First-principles data

Ti6MoCu (Pmmm, #47) was studied in rev-vdW-DF2, where its density of states within about 0.2 eV of the Fermi level equals 1.307 states/eV per atom.

Within r2SCAN meta-GGA, beta-molybdenum digermanide (+0.8% axial strain in the [110] direction) is found to have a density of states within about 0.2 eV of the Fermi level of 0.151 states/eV per atom, a mean Fermi velocity of 4.182 10⁵ m/s, an energy relative to the unstrained cell of 0.984 meV/atom and a uniaxial stress, positive in tension of 2.878 GPa.

Within r2SCAN meta-GGA, TiSe3 (titanium triselenide) (Cmcm, #63) (external pressure of 1 GPa) is found to have a density of states within about 0.2 eV of the Fermi level of 0.093 states/eV per atom.

TiZr2Se3Te2S (Cm, #8) (in the unit cell of HfZr2Se3Te2S) was studied in DFT-LDA, where its density of states within about 0.2 eV of the Fermi level equals 0.247 states/eV per atom.